Calculated properties

| Crystal | Symmetry | System | Method | Remark | Result |
|---|---|---|---|---|---|
| monoclinic hafnium oxide | P2_1/c, monoclinic | W interstitial, charge +1, spin 1/2, about C1 symmetry, nucleus: O with 4 Hf at 2.15 to 2.42 Å and 1 W at 2.20 Å, 2.2 Å from the atom with the most spin | HSE06 | - | isotropic ¹⁷O hyperfine coupling a -5.87 MHz; axial ¹⁷O hyperfine coupling b (A∥ = a + 2b) -3.06 MHz; quadrupole coupling eQVzz/h of ¹⁷O -2.41 MHz; field-gradient asymmetry η 0.37; net spin on the atom (in its Voronoi cell) 0.029 electrons; net s spin on the atom (in its PAW sphere) 0.001 electrons |
| α-quartz SiO2 | P3221 | vacancy of O, charge +1, spin 1/2, about C1 symmetry, nucleus: O with 2 Si at 1.61 Å, 4.2 Å from the atom with the most spin, mean of 2 alike | DD-PBE0 on HSE06 geometries | this charge is never the stable one | isotropic ¹⁷O hyperfine coupling a -3.16 MHz; axial ¹⁷O hyperfine coupling b (A∥ = a + 2b) -0.33 MHz; quadrupole coupling eQVzz/h of ¹⁷O -5.46 MHz; net spin on the atom (in its Voronoi cell) 0.002 electrons |